Computed values

Formula, Symmetry, Method, Strontium electric field gradient (Vzz) [×10²¹ V/m²], Sr-site field-gradient asymmetry parameter, Absolute value of the nuclear quadrupole coupling constant of strontium [MHz], Highest Sr NQR frequency [MHz]
triclinic AuSrF₆, #2, DFT-r2SCAN, -5.82, 0.31, 42.9, 7.10